DFT results

GGA-PBEsol gives GaInS6Sb2 in R3, no. 146 (remark: doubtful: the cell and its end members may not have kept one structure) a formation energy referenced to the R3c phases of SbInS3 and SbGaS3 of 4.227 meV atom⁻¹.